Compound  System  Method  Remark  Length of the new Ga-F bond in the product [Å]
GaN(0001) with three Cl for every four top Ga atoms  etch step *GaCl + HF(g) → *GaCl-F + H (on 1 N) (HF splitting its H-F bond), initial bond lengths at one Ga site: Ga–N 1.94, 1.95, 1.97 Å, Ga–Cl 2.17 Å, cell area 1.05 nm²  r2SCAN+rVV10  the polar slab has an unscreened field  1.75